Simulation summary

## Mg₄Pt₅ZnGe₅ (I4̄m2, tetragonal)
r²SCAN, from the optical spectrum results
plasma energy of the free electrons: 6.49 eV